Simulation summary

SiO2 on Si(110), Si atom (bonded to 3 Si at 2.37 to 2.53 Å; 2.0 Å from the defect's centre; 3.0 Å into the Si from the interface) at a Si vacancy (charge 0; 4.8 Å into the Si from the interface) in a stack by HSE06 ΔSCF (remark: atoms' shifts narrowly missed their lab check; one small model of the interface; the frozen core made Si's shifts 12% too large in test molecules) → core-level Si 2p binding-energy shift (relative to the mean line inside the Si without the defect) 0.29 eV